Calculated properties

Compound	System	Functional	Remark	Core-level Ga 2p3/2 binding-energy shift (relative to the substrate's own line) [eV]	Initial-state part of the Ga 2p3/2 shift (relative to the substrate's own line) [eV]	Final-state (screening) part of the Ga 2p3/2 shift (relative to the substrate's own line) [eV]
pristine β-Ga2O3(010)	surface Ga atom (bonded to 3 O, and to F of the adsorbate; 0.1 Å below the adsorbate-free surface's top heavy atom; one of 3 alike) beside reacted NF3 (split into NO (with O from the slab, with no bond to the surface) and 3 × F (on Ga)), coverage 0.73 × 10¹⁴ cm⁻²	r2SCAN ΔSCF on r2SCAN+rVV10 geometries	its lab check passed, but had no case like this; the surface is metastable, as it has a lower form; other products may be lower	0.39	0.19	0.20